tetragonal La2Mn2O3Se2 (I4/mmm), nonmagnetic calculation | TPSS (remark: doubtful: it includes the strain energy of another functional's geometry) | energy relative to the ferromagnetic start 1102 meV per Mn atom
Lu3Mn3Ga2Si (P-6), spins alternating (0001) planes | DFT-PBE (remark: doubtful: it includes the strain energy of another functional's geometry) | energy relative to the ferromagnetic start 53.33 meV per Mn atom